Simulation summary

| compound | space group | functional | DOS within ~0.2 eV of E_F [states/eV per atom] |
|---|---|---|---|
| IrNi3Si4 | R3 | r²SCAN+rVV10 | 0.240 |